{"formula": "Au interstitial in a-TiN", "case": "inserted into the largest voids, then relaxed, average over sites", "xc": "PBEsol on r2SCAN geometries", "remark": "not checked against measurements; a learned potential made the glass; the glass settled further at some sites", "solution energy (against bulk Au) [eV]": 1.25}
{"formula": "Si (elemental silicon)", "case": "(C_Si–Pt_Si) defect complex, charge -1, spin 1/2, about Cs symmetry, nucleus: C with 3 Si at 1.93 Å and 1 Pt at 2.19 Å, part of the defect, 2.19 Å from the atom with the most spin", "xc": "HSE06", "principal ¹³C hyperfine value (smallest in size) [MHz]": -1.18, "principal ¹³C hyperfine value (middle in size) [MHz]": -7.78, "principal ¹³C hyperfine value (largest in size) [MHz]": -8.67, "core-polarization part of the isotropic ¹³C hyperfine coupling [MHz]": -1.11}
{"formula": "amorphous 5:1:6 indium-gallium-zinc oxide", "case": "O atom (bonded to 2 In, 1 Ga and 1 Zn; 2.86 Å from the defect) at an O vacancy holding two H (charge 0; as two H on metals; the missing O was bonded to 1 In, 1 Ga and 1 Zn; nearest metals Zn at 1.9 Å, Ga at 1.9 Å, In at 2.3 Å, Zn at 3.4 Å and Zn at 3.5 Å)", "xc": "LAK on r2SCAN geometries", "remark": "such values missed their lab check; a learned potential made the glass", "quadrupole coupling C_Q of ¹⁷O [MHz]": 2.69}
{"formula": "interstitial F in a non-crystalline In-Ga-Zn mixed oxide (In:Ga:Zn = 2:1:1 by moles of metal)", "case": "site occupied as fluoride at defect charge -1, F shared by two In cations 2.11 and 2.30 Å away, electron chemical potential at the CBM, ½F₂ reference state", "xc": "r2SCAN", "remark": "a learned potential made the glass; not checked against measurements; one site in one model; includes a lasting rearrangement of the glass", "formation energy (charge -1) [eV]": -3.12}
{"formula": "YIrSn", "sg": "Pnma", "case": "r2SCAN structure, axes b < a < c", "xc": "LAK", "ballistic conductance per area (across the (111) plane) [×10¹⁵ S/m²]": 0.444}
{"formula": "Ir(111) at a terrace loading of 1.0 Br/nm²", "case": "etch step *Ir + *Br → IrBr(g) (the Ir is an adatom, and takes Br from the terrace), A = 1.02 nm² per surface cell", "xc": "transition-state theory on rev-vdW-DF2//r2SCAN+rVV10", "remark": "not checked against measurements; its electronic state is in doubt; the products lie above the transition state", "log10 of the rate constant of crossing the barrier in s⁻¹ (25 °C)": 10.9, "log10 of the rate constant of crossing the barrier in s⁻¹ (250 °C)": 11.6, "log10 of the rate constant of crossing the barrier in s⁻¹ (600 °C)": 12.0}
{"formula": "single Co adatom on Mo(110) with In in a quarter of its top layer", "xc": "r2SCAN+rVV10", "remark": "the added element's arrangement is assumed", "distance to the nearest Mo atom (at its lowest site) [Å]": 2.47, "height above the clean surface's outermost atom (at its lowest site) [Å]": 1.14, "Bader charge (at its lowest site) [e]": -0.21, "magnitude of its Hirshfeld spin moment (at its lowest site) [μB]": 2.04}
{"formula": "amorphous Ga-Zn oxide (Ga:Zn = 2:1)", "case": "O atom (neighbours Ga at 1.85 Å (which has 4 O), Zn at 1.91 Å (4 O), Ga at 1.92 Å (5 O); 2.63 Å from the defect) at an O vacancy (charge +1; the missing O was bonded to 3 Ga; nearest metals Ga at 1.9 Å, Ga at 2.1 Å, Ga at 2.4 Å, Ga at 2.8 Å and Zn at 3.1 Å)", "xc": "r2SCAN", "remark": "a learned potential made the glass; this form is never the stable one in HSE06", "net s spin on the atom (in its PAW sphere) [electrons]": 0.005, "net p spin on the atom (in its PAW sphere) [electrons]": 0.062}
{"formula": "gas-phase dissociation GeCl(OEt) → Ge(OEt) + Cl", "xc": "PBE0-D3(BJ)//ωB97X-D3(BJ)", "remark": "not checked against measurements", "bond dissociation energy at 0 K [eV]": 4.29}
{"formula": "alpha-aluminum(III) oxide", "sg": "R-3c", "case": "(Mg_Al–V_O) defect complex, charge 0, spin 1/2, about C1 symmetry, nucleus: O with 4 Al at 1.88 to 1.96 Å, 4.2 Å from the atom with the most spin", "xc": "r2SCAN on HSE06 geometries", "quadrupole coupling eQVzz/h of ¹⁷O [MHz]": 2.68, "net spin on the atom (in its Voronoi cell) [electrons]": 0.040}
{"formula": "InF3(01-12)", "case": "reaction InBr2* + F* → In vacancy + InFBr2(g) at a top In atom (originally bonded to 6 F), 1.17 nm² cell", "xc": "r2SCAN+rVV10", "remark": "not checked against measurements; a state may be metastable", "desorption energy of the etch product [eV]": 3.92}
{"formula": "amorphous 1:4:1 indium-gallium-zinc oxide", "case": "metal with a share of the trapped electrons at an O vacancy holding one H (charge -1; with two electrons trapped on metals)", "xc": "r2SCAN ΔSCF", "remark": "not checked against measurements; a learned potential made the glass; without the cell's charged background, about 0.2 eV higher per unit of positive charge; some sites include a lasting rearrangement of the glass; most sites are probably less stable than at charge +1", "core-level In 3d binding-energy shift (relative to its element's mean in the defect-free film, mean over 4 sites where that is In) [eV]": -0.39, "core-level In 3d binding-energy shift (relative to its element's mean in the defect-free film, lowest of 4 sites where that is In) [eV]": -0.81, "core-level In 3d binding-energy shift (relative to its element's mean in the defect-free film, highest of 4 sites where that is In) [eV]": 0.08}
{"formula": "scandium-doped zinc blende GaN, 45.8 at.% on the cation sublattice", "case": "stress-free, Ga₂₆Sc₂₂N₄₈ SQS supercell, one configuration", "xc": "HSE06 on r2SCAN+rVV10 geometries", "remark": "not checked against measurements", "highest filled level relative to the wurtzite phase's (aligned at the anions) [eV]": -0.22, "lowest empty level relative to the wurtzite phase's (aligned at the anions) [eV]": -0.18}
{"formula": "non-crystalline In-Zn oxide of metal composition In:Zn = 1:5", "case": "In atom (neighbours O at 2.13, 2.15, 2.17, 2.18, 2.19 and 2.22 Å; nearest metal Zn at 2.86 Å; 4.42 Å from the defect) at interstitial H (charge 0; as H on metal; nearest metals Zn at 1.8 Å, In at 2.0 Å, Zn at 2.8 Å, Zn at 2.9 Å and Zn at 3.0 Å)", "xc": "HSE06 on r2SCAN geometries", "remark": "a learned potential made the glass; the structure isn't a minimum in HSE06; this method's Ga and In couplings were 30 to 70% too small in two measured radicals; the isotropic part lacks core polarization; this form is never the stable one in HSE06", "isotropic ¹¹⁵In hyperfine coupling [MHz]": -17.7, "principal ¹¹⁵In hyperfine value (smallest in size) [MHz]": -14.8, "principal ¹¹⁵In hyperfine value (middle in size) [MHz]": -19.1, "principal ¹¹⁵In hyperfine value (largest in size) [MHz]": -19.3}
{"formula": "buckled-dimer Si₀.₅Ge₀.₅(100)p(2×2) surface without adsorbates", "case": "Cl atom (bonded to Si of the surface) of reacted SiMe3Cl (split into C3H9Si (on Ge) and Cl (on Si)), θ = 0.82 nm⁻²", "xc": "r2SCAN ΔSCF on r2SCAN+rVV10 geometries", "remark": "not checked against measurements; one random arrangement of the alloy; other products may be lower", "core-level Cl 2p3/2 binding-energy shift (relative to Cl bonded to Si in gaseous SiMe3Cl) [eV]": -1.41, "initial-state part of the Cl 2p3/2 shift (relative to Cl bonded to Si in gaseous SiMe3Cl) [eV]": 0.79, "final-state (screening) part of the Cl 2p3/2 shift (relative to Cl bonded to Si in gaseous SiMe3Cl) [eV]": -2.20}
{"formula": "cubic calcium difluoride", "case": "Mgᵢ", "xc": "HSE06", "remark": "the guest may have taken a host atom's site", "distance from the Mg atom to its nearest neighbour, F (charge 0) [Å]": 2.08}
{"formula": "amorphous HfO2 with 6.7 OH per nm²", "case": "reaction O-H* + Hf(OtBu)4 → O-Hf(OtBu)3* + tBuOH (Hf(OtBu)4 = tetrakis(tert-butoxo)hafnium) at a full inhibitor layer of aniline (bound by aniline + OH* → C6H6N* + H2O; 4.2 per nm²), 1.19 nm² cell", "xc": "rev-vdW-DF2//r2SCAN+rVV10", "remark": "not checked against measurements; a surface atom is drawn up, over an unknown barrier; one patch of a glass that a learned potential made", "reaction energy (from the separated reactants to the adsorbed products) [eV]": 1.31}
{"formula": "O vacancy with two H inside, in amorphous InGaZnO (cation ratio In:Ga:Zn = 5:1:3)", "case": "mean over sites, Fermi level at the conduction band minimum, against ½O₂ and ½H₂", "xc": "HSE06 (relaxed in HSE06)", "remark": "a learned potential made the glass; not checked against measurements", "formation energy (charge +2) [eV]": 1.78, "formation energy (charge 0) [eV]": 3.60}
{"formula": "wurtzite AlN alloyed with Zn and Hf at 25% and 25% of the cation sites, respectively", "case": "stress-free, Al₂₄Zn₁₂Hf₁₂N₄₈ SQS supercell, one configuration", "xc": "r2SCAN", "longitudinal sound speed along c at open circuit [km/s]": 6.38}
{"formula": "P-doped amorphous SiO2 (PSG) with eight Si atoms for every P atom (simulation cell Si₃₂P₄O₇₄)", "case": "reaction Si-O + NH3 → Si-NH2 + H-O of one molecule with one Si-O bond, single typical site: bond length 1.6 Å, Si under attack with 4 O neighbors, departing O with 2 Si neighbors and a bond angle of 161°", "xc": "r2SCAN on r2SCAN+rVV10 geometries", "remark": "the same calculation in r2SCAN+rVV10 missed its lab check on reaction energies; the glass is a bond-switching model; other bonds change too; the attacked bond doesn't fully break", "reaction energy (from the free gas and the empty glass, negative if favourable) [eV]": 0.97}
{"formula": "underdense amorphous InGaZnO₄ of density 5.24 g/cm³", "case": "Ga atom (bonded to 4 O; 3.53 Å from the defect) at an O vacancy holding one H (charge +1; as H on metal; the missing O was bonded to 2 In and 2 Zn; nearest metals In at 2.2 Å, Zn at 2.3 Å, Zn at 3.2 Å, In at 3.3 Å and Ga at 3.5 Å)", "xc": "LAK on r2SCAN geometries", "remark": "such values missed their lab check; a learned potential made the glass; includes a lasting rearrangement of the glass", "quadrupole coupling C_Q of ⁷¹Ga [MHz]": 16.8}
{"formula": "amorphous organosilicate dielectric (SiCOH) containing one -CH3 group per silicon atom (simulated as Si₂₂C₂₂O₃₃H₆₆)", "case": "one Xe atom, energetically preferred site in one glass model, centered 1.34 Å from the nearest atom of the unperturbed network, closest approach Xe–H at 3.19 Å", "xc": "PBE0-D3(BJ) on r2SCAN+rVV10 geometries", "remark": "not checked against measurements; the glass is a bond-switching model", "solution energy (from the free gas, negative if bound) [eV]": -0.19}
{"formula": "perovskite compound SrSnO₃", "case": "(111) film at 0% biaxial strain, space group Pnma, pseudocubic axes a ≤ b ≤ c", "xc": "PBEsol on r2SCAN+rVV10 geometries", "remark": "this method missed its lab check", "optical permittivity along a": 4.43, "optical permittivity along b": 4.44, "optical permittivity along c": 4.44}
{"formula": "HfO₂:Ca (Pca2₁, 3.12% cation-site substitution, 1.56% of O sites vacant for charge balance)", "case": "Hf₃₁CaO₆₃ SQS (one configuration), (001) film, in-plane strain -2% biaxial, single domain, long axis labelled 1, polarization axis labelled 3 with its sense taken from the fluorite parent", "xc": "LDA", "remark": "not checked against measurements", "elastic constant C11 [GPa]": 466, "elastic constant C22 [GPa]": 407, "elastic constant C33 [GPa]": 431, "elastic constant C23 [GPa]": 157, "elastic constant C13 [GPa]": 160, "elastic constant C12 [GPa]": 214}